Within r²SCAN, Ge_Si-V_N in beta-Si₃N₄ in P6₃/m, hexagonal (N site (3 × Si, 1.73–1.74 Å), q = -1) (remark: the vacancy's electrons may be shared out unevenly) is found to have a Bader charge of N (one atom 3.8 Å from the defect's centre) of -2.35 e.
S on N's site next to interstitial N in wurtzite AlN in P63mc (charge 0, atom: N with 1 S at 1.67 Å and 3 Al at 1.80 to 2.10 Å, 1.7 Å from the defect) was studied in r²SCAN, where its Bader charge of N (ground state) equals -1.96 e and its change in the Bader charge of N (from the perfect crystal) equals 0.44 e.
an added nitrogen atom in amorphous Ti₄₂Si₈N₅₀ (in one cell, at the highest saddle of the easiest endless path, with nearby atoms Ti 1.94, Si 2.01, Ti 2.06 Å away) was studied in r²SCAN (remark: a learned potential made the glass), where its Bader charge of N equals -1.62 e, its rough partial volume of N equals 3.9 Å³ and its largest displacement of a host atom (one of Ti) equals 0.34 Å.
The point defect As_Ga in wurtzite GaN (in the q = 0 charge state) was studied in r²SCAN, where its Bader charge of N (mean over 3 atoms 1.9 Å from the defect's centre) equals -1.53 e, its Bader charge of N (one atom 2.7 Å from the defect's centre) equals -1.61 e, its Bader charge of Ga (mean over 6 atoms 3.2 Å from the defect's centre) equals 1.61 e, its Bader charge of Ga (mean over 5 atoms 3.3 Å from the defect's centre) equals 1.61 e, its Bader charge of Ga (one atom 4.9 Å from the defect's centre) equals 1.67 e and its Bader charge of N (mean over 3 atoms 5.0 Å from the defect's centre) equals -1.62 e.
Within r2SCAN on r2SCAN+rVV10 geometries, an N atom (in C7H12NZr; bonded to 2 C and Zr) of the adsorbed product of the step O-Zr(C5H5)(NMe2)2* → O-ZrH(C5H5)(NMe2)* + MeN=CH2 (earlier: ZrCp(NMe2)3 binds at O-H and loses NMe2 as HNMe2) on silanol-terminated SiO₂ (α-cristobalite, (101) face) with 4.9 single ≡Si–OH sites per nm² (adsorbate coverage of 0.61 per nm²) (remark: the product may have lower forms) is found to have a Bader charge of N (ground state) of -1.27 e, a Bader charge of N (with the core hole, counting its charge) of -1.19 e and an adsorbate's gain of Bader electrons with the core hole (which overstates the charge transfer) of 0.13.
An N atom (bonded to H and 2 C, and to Al of the surface) of intact adsorbed HNEt2 on bare, unpassivated (110) NiAl (adsorbate coverage of 1.08 per nm²) was studied in r2SCAN on r2SCAN+rVV10 geometries, where its Bader charge of N (ground state) equals -1.31 e, its Bader charge of N (with the core hole, counting its charge) equals -1.29 e and its adsorbate's gain of Bader electrons with the core hole (which overstates the charge transfer) equals 0.34.
An N atom (in C8H21N2Si; bonded to H, C and Si, and to Ti of the surface; one of 2 alike) of reacted SiH2(NHtBu)2 (split into C8H21N2Si (on Si and Ti) and H (on Si)) on bare C54-TiSi2(001) (coverage 0.64 per nm²) was studied in r2SCAN on r2SCAN+rVV10 geometries (remark: the thin slab distorts; the surface is metastable, as it has a lower form; other products may be lower), where its Bader charge of N (ground state) equals -1.56 e, its Bader charge of N (with the core hole, counting its charge) equals -1.41 e and its adsorbate's gain of Bader electrons with the core hole (which overstates the charge transfer) equals 0.73.
Within r2SCAN on r2SCAN+rVV10 geometries, a surface N atom (bonded to 2 H and Si, and to Hf of the adsorbate; level with the adsorbate-free surface's top heavy atom; one of 2 alike) beside intact adsorbed HfCl4 on Si(100)-2×1 surface saturated with H–Si–Si–NH₂ dimers, all oriented the same way within a row (adsorbate coverage of 0.85 per nm²) is found to have a Bader charge of N (ground state) of -1.62 e and a Bader charge of N (with the core hole, counting its charge) of -1.48 e.
Within r2SCAN on r2SCAN+rVV10 geometries, an N atom (bonded to 2 C and Zr; one of 2 alike) of intact adsorbed ZrCp(NMe2)3 on Ru(0001), with a quarter layer of O in hcp hollows (2×2) (coverage 0.99 per nm²) is found to have a Bader charge of N (ground state) of -1.28 e and a range of the initial-state N 1s shifts over the like atoms (highest less lowest) of 0.33 eV.
Within r2SCAN on r2SCAN+rVV10 geometries, an N atom (bonded to H and 2 C, and to Al of the surface) of intact adsorbed pyrrole on bare, unpassivated (110) RuAl (adsorbate coverage of 1.00 per nm²) is found to have a Bader charge of N (ground state) of -1.32 e, a Bader charge of N (with the core hole, counting its charge) of -1.26 e and an adsorbate's gain of Bader electrons with the core hole (which overstates the charge transfer) of 0.66.